- product complex of the gas-phase protolysis Rh(Me-amd)(CO)2 + HCOOH → Rh(HCOO)(CO)2 + HMe-amd, singlet; HMe-amd: N,N'-dimethylacetamidine, Me-amd: N,N'-dimethylacetamidinate: ωB97M-V//ωB97X-D3(BJ) (remark: not checked against measurements) enthalpy at 298 K relative to the separated reactants -98.4 kJ/mol
- amorphous HfF4 (a-HfF4), reaction Hf* + 4 F* + PMe3(g) → Hf vacancy + HfF4(PMe3)(g) at a top Hf atom (originally bonded to 6 F), surface unit cell of 1.39 nm²: r²SCAN+rVV10 (remark: not checked against measurements; one site of one small amorphous model) overall reaction energy per atom removed 2.00 eV
- Cu (space group Fm-3m), cleavage through a sheet of Ca on Cu sites in the (111) plane, Ca at the cleaved surface after relaxation, Ca areal density 4.52 nm⁻², i.e. 1 per 4 in-plane primitive cells, uncharged cell, interlayer spacing 2.06 Å at the cut: r2SCAN work function (of the face with Ca) 2.1 eV
- amorphous SiO2 with 4.1 OH per nm², carrying the product of O-H* + MoOCl4 → O-MoOCl3* + HCl, reaction MoOCl3* + H2 → MoHOCl2* + HCl, at a gas pressure of 10 Pa, in a 1.45 nm² simulation cell: transition-state theory on r²SCAN+rVV10 (remark: not checked against measurements; one patch of a glass that a learned potential made; the slab has a lower form) log10 of the rate constant of desorption of the gaseous product in s⁻¹ (250 °C) 11.8, log10 of the reaction probability per collision (250 °C) -15.0
- reduced-density amorphous InGaZnO4 (ρ = 4.75 g cm⁻³), Ga atom (neighbours O at 1.85, 1.86, 2.02 and 2.09 Å; H at 1.72 Å; nearest metal Zn at 2.91 Å; 1.72 Å from the defect) at interstitial H (charge -1; as H on metal; nearest metals Ga at 1.7 Å, Zn at 1.7 Å, Zn at 3.4 Å, In at 3.6 Å and Zn at 3.6 Å): r2SCAN (remark: such values missed their lab check; a learned potential made the glass; usually not the lowest form at this charge) quadrupole coupling C_Q of ⁷¹Ga -29.2 MHz, field-gradient asymmetry η 0.25
- amorphous oxide with a metal composition of In:Ga:Zn = 1:2:1, Zn atom (bonded to 4 O at 1.96 to 2.06 Å), non-defective cell, melt-quench realization 2: HSE06 on r²SCAN geometries (remark: such values missed their lab check; a learned potential made the glass) quadrupole coupling C_Q of ⁶⁷Zn 16.7 MHz
- gaseous BCl2(OSiMe3)⁺, doublet, cation of: dichloro(trimethylsiloxy)borane: ωB97X-D3(BJ) shortest B-Cl distance (center to ligand) 1.720 Å, longest B-Cl distance (center to ligand) 1.751 Å, B-O distance 1.374 Å, Cl-B-Cl angle 122 degrees, Cl-B-O angle 119 degrees
- reaction Mo((CH3)3CN)2(N(CH3)2)2* → Mo((CH3)3CN)2(N(CH3)2)* + N(CH3)2* on Mo(110) precovered with 9.1 O per nm², 1.75 nm² surface supercell: RPBE//rev-vdW-DF2 (remark: the layer rearranges into a higher form than its reference, and a lower one may exist; the saddle has no imaginary mode on a rigid slab; the reactant is unbound in this method, so this means little; the top lies below the separated reactants or products) activation barrier from the adsorbed reactant -0.48 eV
- C11b MoSi2 with Ni substituted on Mo sites at the (112)[1-10] symmetric tilt grain boundary, segregation site: most open Mo, boundary area per solute atom = 0.82 nm²: r2SCAN (remark: not checked against measurements) segregation energy from a substitutional site in bulk MoSi2 (negative if bound) 0.10 eV
- elementary step cyclo[C(CH2CH3)(O)CHCHCHCH]* + O* -> cyclo[C(CH2CH3)(O)CCHCHCH]* + OH* on the Ru(10-15) surface: rev-vdW-DF2 (remark: not checked against measurements) reaction energy (each species adsorbed separately) 0.25 eV
- thermal ALD of IrAl on Al/Ir-terminated IrAl(110) from Ir(acac)(CO)2, then Al(N(CH3)2)3, then H2, doses: 10 Pa for 2 s then 100 Pa for 10 s then 100 Pa for 10 s, with 5 s purges, acac: acetylacetonate: a mean-field microkinetic model on RPBE//rev-vdW-DF2 (worse than guessing on published processes) (remark: this model missed its lab check; growth from the precursor alone may be false; the model has no sink for the precursor's carbon, so any that stays limits growth; self-limited growth, off the film's composition, with solid Al2O3 favoured) net Al growth per cycle (300 °C) 0.010 atoms/nm², net Ir growth per cycle (300 °C) 1.6 atoms/nm²
- third intermediate in the aqueous cleavage of the Hf-O bond of Hf(OH)3-OTi(OH)3 (a cluster model of doped or mixed HfO2) by HF2⁻, 3 further explicit waters, etchant at 1 mol/L, a path on which the metal first binds the new group; at this point: with the bond whole and a new group other than water on the metal: B3LYP-D4/C-PCM Hf-O distance (bond to the leaving group) 2.264 Å
- diamond-cubic Ge (space group Fd-3m), P on Ge's site, charge +1, no free-carrier scattering, 1e20 defects/cm³: r²SCAN + T-matrix and Boltzmann transport (remark: this method missed its lab check on dopants that give free carriers) mean phonon-defect scattering rate from the force-constant change alone (0.5 THz) 0.00067 ns⁻¹, mean phonon-defect scattering rate from the force-constant change alone (1 THz) 0.014 ns⁻¹, mean phonon-defect scattering rate from the force-constant change alone (1.5 THz) 0.12 ns⁻¹, mean phonon-defect scattering rate from the force-constant change alone (2 THz) 2.4 ns⁻¹, mean phonon-defect scattering rate from the force-constant change alone (3 THz) 8.9 ns⁻¹, mean phonon-defect scattering rate from the force-constant change alone (4 THz) 5.4 ns⁻¹
- N on O's site in amorphous Ga-Zn oxide (Ga:Zn = 1:2), at an O site originally bonded to Ga at 1.92 Å, Zn at 1.96 Å, Zn at 1.99 Å, Zn at 2.09 Å: HSE06 (relaxed in HSE06) (remark: a learned potential made the glass; not checked against measurements, and a related check on crystals missed; one site in one model) reaction energy of filling the O vacancy (negative if favourable) (from ½N2, charge 0 when empty and -1 when filled, Fermi level at the conduction band minimum) 0.08 eV, reaction energy of filling the O vacancy (negative if favourable) (from ½N2, charge +2 when empty and -1 when filled, Fermi level at the conduction band minimum) -0.68 eV
- sinoite (N2OSi2), nitrogen monovacancy (V_N), lowest-energy configuration for each charge state: DD-r²SCAN (remark: not checked against measurements) relaxation volume (charge -1, Fermi level at the valence band top) -0.5 Å³, relaxation volume (charge -1, Fermi level at the conduction band bottom) -10.6 Å³, slope of the formation energy with tensile biaxial strain in the (001) plane (charge -1, Fermi level at the valence band top) -146 meV/%, slope of the formation energy with tensile strain under uniaxial stress along [100] (charge -1, Fermi level at the valence band top) -36 meV/%
- amorphous ZrO2 between TiN(001) electrodes, Ti atom (bonded to 5 N at 2.04 to 2.14 Å; in the electrode's outer plane) in a stack: LAK ΔSCF on r²SCAN geometries (remark: atoms' shifts narrowly missed their lab check; one small model of the interface; the stack has a lower, rebuilt form) core-level Ti 2p3/2 binding energy (from the Fermi level, calibrated to one measured line) 454.97 eV, core-level Ti 2p binding-energy shift (relative to the mean line inside the electrode) -0.02 eV
- HF-exposed hydroxylated m-ZrO2(-111) (starting surface 4.5 bridging OH/nm², HF uptake 4.5 per nm²), surface unit cell of 1.33 nm²: r²SCAN+rVV10 (remark: a rebuilt layer, which a real surface needn't reach; from a provisional projection) mean F-Zr ICOHP (added F bonded to 1 Zr) -5.33 eV, mean F-Zr bond order ICOBI (added F bonded to 1 Zr) 0.64
- transition state of the gas-phase ligand exchange Ir(acac)(cod) + BH3 → IrH(cod) + BH2OC(CH3)(CHC(CH3)(O)), singlet path, step 2 of 2; acac: acetylacetonate, cod: 1,5-cyclooctadiene: ωB97X-D3(BJ) Ir-O distance (bond that the reaction breaks) 2.05 Å, Ir-O Mayer bond order (bond that the reaction breaks) 0.40, B-H distance (bond that the reaction breaks) 1.98 Å, B-H Mayer bond order (bond that the reaction breaks) 0.16, Ir-H distance (bond that the reaction forms) 1.60 Å, Ir-H Mayer bond order (bond that the reaction forms) 0.80
- gas-phase protolysis Ru(EtCp)(dmpd) + HCOOH → Ru(EtCp)(HCOO) + Hdmpd, Hdmpd: 2,4-dimethyl-1,3-pentadiene, dmpd: 2,4-dimethylpentadienyl: ωB97X-D3(BJ) Ru-C distance (reacting bond in the first reactant) 2.13 Å, Ru-C Mayer bond order (reacting bond in the first reactant) 2.96, Hirshfeld charge on the Ru in the first reactant 0.34 e, H-O distance (reacting bond in the second reactant) 0.97 Å, H-O Mayer bond order (reacting bond in the second reactant) 0.95
- the product complex of the gas-phase reaction Al(CH3CH(CH3)O)(CH3)2 + B(OH)(OSiH3)2 → Al(OB(OSiH3)2)(CH3)2 + CH3CH(CH3)OH, singlet; second reactant: a molecular model of boron's hydroxyl; surface modeled: silica: ωB97X-D3(BJ) entropy at 298 K and 1 bar relative to the separated reactants -210.6 J/(mol K), total Hirshfeld charge on the first reactant's atoms 0.13 e
- BPSG with an atomic ratio B:P:Si = 3:2:14 (modeled as Si28B6P4O75), one Cl2 molecule, at the bottleneck in one glass model, encircled by 11 Si, 2 B, 1 P and 14 O atoms, centred 1.82 Å from the closest atom of the undistorted host, tightest contact 2.68 Å from guest Cl to host O: transition-state theory on r²SCAN+rVV10 (remark: not checked against measurements; the glass is a bond-switching model; uncertain by an order of magnitude or more; a real film may be far more permeable) log10 of the permeability in mol/(m s Pa) (that cell's, dilute gas, 200 °C) -27.2, log10 of the permeability in mol/(m s Pa) (that cell's, dilute gas, 400 °C) -23.7, log10 of the permeability in mol/(m s Pa) (that cell's, dilute gas, 900 °C) -20.1
- rutile SnO2 with 4.7 substitutions per nm² (2 Cl for one O) on its originally clean (110) facet, removal of one surface atom as SnCl4(g), surface unit cell of 1.29 nm²: rev-vdW-DF2//r²SCAN+rVV10 (remark: not checked against measurements; an upper bound; sensitive to the slab's thickness) removal energy (at the easiest site found, with any ligands taken from the surface) 3.39 eV
- gas-phase reaction TiH4 + NH3 → TiH3(NH2) + H2: PBE0-D3(BJ) magnitude of the transition state's imaginary frequency 1272 cm-1, N-H distance in the transition state (breaking bond) 1.310 Å, Ti-H distance in the transition state (breaking bond) 1.833 Å, H-H distance in the transition state (forming bond) 1.080 Å, Ti-N distance in the transition state (forming bond) 2.011 Å
- O6Pb2TiZr (space group R3m), substitutional niobium impurity at the zirconium site (Nb_Zr): HSE06 (remark: less sure for a partly filled d or f shell; a charge may not be stable; the host's gap is unsure; this method missed its lab check) transition level above valence band (+1/0) 3.23 eV, transition level below conduction band (+1/0) 0.70 eV
- Ta(NH2)Br5 on N-terminated ε-TaN(10-11): optB88-vdW//rev-vdW-DF2 (remark: the same calculation in rev-vdW-DF2 missed its lab check; some starts fell apart, so it may be short-lived) formation energy (against Ta(s), HBr(g), NH3(g) and H2(g)) -8.48 eV
- an O vacancy near the interface of amorphous Al2O3 on amorphous InGaZnO4, 2.5 Å into the amorphous InGaZnO4 from interface 2, total charge +2, reaction: H in the O vacancy + H on a nearby anion → the vacancy + H2: HSE06 + transition-state theory with a kT/h prefactor (remark: one path at one site in one model; an end point may not be fully relaxed; the reactants have a lower arrangement; not checked against measurements) log10 of the zero-point-corrected forward rate per second (at 125 °C) 0.1, log10 of the zero-point-corrected forward rate per second (at 400 °C) 5.6
- the I2 stacking fault on (0001) in a random hcp Ru0.833Pt0.167 alloy, without segregation: PBEsol on r²SCAN geometries (remark: the same calculation in r2SCAN missed its lab check) fault energy 346 mJ/m²
- silylation channel of the gas-phase MoO2Cl2 + Si2H6 reaction leading to MoO2(SiH3)Cl + SiH3Cl: CCSD(T)//ωB97X-D3(BJ) (remark: not checked against measurements; a species has a lower, rearranged form) reaction enthalpy at 298 K 20.7 kJ/mol
- aqueous [WO(C4H4O5)(OH)2], octahedral, singlet, ligand bound by 1 alcohol O and 2 carboxyl O, protonated at carboxyl O; ligand, in any protonation state: L-malate: B3LYP-D4/C-PCM with 12 explicit outer waters mean bond length from W to the ligand's alcohol O 1.939 Å, mean bond length from W to the ligand's carboxyl O 2.235 Å, mean bond length from W to oxo 1.720 Å, mean bond length from W to hydroxide 1.865 Å, number of hydrogen bonds donated to the outer waters 3, number of hydrogen bonds accepted from the outer waters 5
- clean CoSi2(111) surface with Si-Co-Si trilayer termination, reaction H2 → H* + H*, 1.10 nm² surface unit cell: RPBE//r²SCAN+rVV10 (remark: not checked against measurements) reaction energy (from the separated reactants to the adsorbed products) -0.38 eV
- gas-phase dissociative ionization e⁻ + Mo(NtBu)2Cl → Mo(NtBu)Cl⁺ + NtBu + 2 e⁻: r²SCAN-D4//ωB97X-D3(BJ) (remark: not checked against measurements) thermochemical threshold energy at 0 K 11.70 eV
- EtCOOH adsorbed on Si0.5Ge0.5(100)-(2×1), with one H on each dimer atom, coverage 0.82 per nm², reacted: C3H7O2 (with H from the surface, on Si): HSE06-D3//r²SCAN+rVV10 (remark: not checked against measurements; one random arrangement of the alloy; other products may be lower) reactive adsorption energy from the gas (negative if exothermic) -1.19 eV